{"compound": "SrTm2O4", "space_group": "Pnma", "system": "at 600 K", "method": "DFT-r2SCAN", "phononic part of the thermal conductivity [W m-1 K-1]": 3.1, "κ_L (isotopically pure) [W m-1 K-1]": 3.1, "phonon thermal conductivity for a grain size of 100 nm [W m-1 K-1]": 2.5, "phonon thermal diffusivity [mm²/s]": 1.1, "isochoric heat capacity Cv [MJ/(m³ K)]": 2.82, "anharmonic phonon line width in % of frequency (heat-capacity-weighted average)": 4.9}
{"compound": "tetragonal PrBi2O4I", "space_group": "P4/mmm", "system": "T = 300 K", "method": "DFT-r2SCAN", "phononic part of the thermal conductivity [W m-1 K-1]": 5.1, "κ_L (isotopically pure) [W m-1 K-1]": 5.1, "phonon thermal conductivity for a grain size of 100 nm [W m-1 K-1]": 3.9, "phonon thermal diffusivity [mm²/s]": 2.8, "isochoric heat capacity Cv [MJ/(m³ K)]": 1.86, "anharmonic phonon line width in % of frequency (heat-capacity-weighted average)": 3.3}
{"compound": "stannite-type copper iron tin selenide", "method": "DFT-r2SCAN", "pressure derivative of the highest mode frequency [cm-1/GPa]": 6.5, "mode Grüneisen parameter γ(ω_max)": 1.73, "lowest Grüneisen parameter among modes from 50 cm-1 upward": -1.5, "B_0 [GPa]": 64}
{"compound": "NbRu6Al5", "space_group": "Immm", "method": "DFT-r2SCAN", "electron–phonon mass-enhancement parameter λ": 0.29, "relative contribution of the three lowest phonon branches to λ [%]": 16, "T_c [K]": 0.00, "T_c^aniso [K]": 0.00, "renormalized Sommerfeld coefficient γ_0(1 + λ_ep) [mJ/(K² mol of formula units)]": 24, "electronic density of states N(E_F) for both spin directions [per eV per atom]": 0.65}
{"compound": "monoclinic CaNiF5", "space_group": "C2/c", "method": "r2SCAN+U", "remark": "has imaginary modes", "most negative phonon frequency [cm⁻¹]": -34, "max. phonon frequency [cm⁻¹]": 724, "highest Γ-point LO phonon wavenumber [cm⁻¹]": 724}
{"compound": "Sr2GeSe4", "space_group": "Ama2", "method": "r2SCAN+rVV10 and r2SCAN", "largest thickness-shear coupling k² [%]": 18.9, "maximum e_31,f [C/m²]": 0.86, "largest energy harvesting figure of merit e_31,f²/ε [GPa]": 7.0}
{"compound": "La2Zn6Ge3", "space_group": "P-62m", "system": "electrons", "method": "r2SCAN+SOC", "remark": "The undoped crystal's own electrons and holes change the coefficient by 10 μV/K or more up to 10²¹ per cm³ at 300 K, up to 10²¹ at 600 K and up to 10²¹ at 900 K, and the second set's often at heavier doping and lower temperature too. Those values hang on the overlap, and on giving electrons and holes the same relaxation time. r2SCAN can close a real gap. HSE06 gives these bands no gap", "thermopower S with 1e+18 carriers/cm³ at room temperature [uV/K]": -38, "thermopower S with 1e+19 carriers/cm³ at room temperature [uV/K]": -38, "thermopower S with 1e+20 carriers/cm³ at room temperature [uV/K]": -39, "thermopower S with 1e+21 carriers/cm³ at room temperature [uV/K]": -22}
{"compound": "Y2Mo2O7", "space_group": "I41/a", "method": "DFT-HSE06", "electronic dielectric constant": 5.74, "n": 2.40, "optical birefringence": 0.008, "electronic zero-frequency reflectivity R(0)": 0.169, "electronic part of the polarisability (α_el) [Å³ per formula unit]": 20.0}
{"compound": "chalcopyrite magnesium silicon arsenide", "space_group": "I-42d", "system": "n-type carriers", "method": "PBEsol on HSE06 bands", "all-valley density-of-states mass m_DOS at room temperature [m0]": 0.34, "effective DOS at room temperature [×10¹⁹ per cm³]": 0.50, "modelled thermopower at room temperature for a carrier density of 1 × 10¹⁸ cm⁻³ [uV/K]": -310, "highest model-predicted power factor (PF) at room temperature [μW/(cm K²)]": 12, "electronic dielectric constant": 8.80, "static relative permittivity": 11.1}
{"compound": "orthorhombic MnInGaO4", "space_group": "Imma", "method": "DFT-HSE06", "electronic dielectric constant": 4.00, "n": 2.00, "optical birefringence": 0.040, "electronic zero-frequency reflectivity R(0)": 0.111, "electronic part of the polarisability (α_el) [Å³ per formula unit]": 9.88}
{"compound": "tetragonal thallium monoselenide", "space_group": "I4/mcm", "system": "n-type carriers", "method": "r2SCAN+SOC", "remark": "The undoped crystal's own electrons and holes change the coefficient by 10 μV/K or more up to 10¹⁸ per cm³ at 300 K, up to 10¹⁹ at 600 K and up to 10²⁰ at 900 K, and the second set's often at heavier doping and lower temperature too. Those values hang on the gap, and on giving electrons and holes the same relaxation time. r2SCAN usually makes a gap too narrow. HSE06 gives these bands a gap of 0.44 eV", "peak thermoelectric power factor per relaxation time at room temperature for a thermopower magnitude of 100 μV/K or more [×10¹⁰ W/(m K² s)]": 8.0, "peak thermoelectric power factor per relaxation time at 600 K for a thermopower magnitude of 100 μV/K or more [×10¹⁰ W/(m K² s)]": 26}
{"compound": "SbS2", "space_group": "C2/m", "method": "r2SCAN and r2SCAN+rVV10", "ε(0)": 127.0}